crystal, space group, system, functional, work function [eV], measured
(11-20) UAuSn surface, "P6₃/mmc, hexagonal", 10.0 Å film, r2SCAN, 3.9, -
(110) rock-salt SnSe surface, -, 14.7 Å film, LDA, 4.3, SnSe (Pnma): work function 3.9 eV